Calculated properties

According to DD-r2SCAN, the O$_{As}$ defect in gallium arsenide (GaAs) (spin magnetic moments of 0 and 1 μB in charge states +1 and 0, respectively) (remark: one charge is never the lowest (negative U); such values missed their lab check) has a relaxation energy (charge +1, from the geometry of charge 0) of 0.45 eV, a Huang Rhys factor (charge +1, from the geometry of charge 0) of 32, an effective phonon energy (charge +1, along the +1/0 configuration coordinate) of 14 meV, a relaxation energy (charge 0, from the geometry of charge +1) of 0.32 eV, a Huang Rhys factor (charge 0, from the geometry of charge +1) of 22 and an effective phonon energy (charge 0, along the +1/0 configuration coordinate) of 14 meV.
At the HSE level, P$_{Si}$-P$_{Si}$ in β-silicon nitride (spin magnetic moments of 0 and 1 μB in charge states 0 and -1, respectively) (remark: it has rearranged away from the named sites; one charge is never the lowest (negative U); from an extrapolated curve; such values missed their lab check) shows a relaxation energy (charge -1, from the geometry of charge 0) of 1.56 eV and a Huang Rhys factor (charge -1, from the geometry of charge 0) of 38.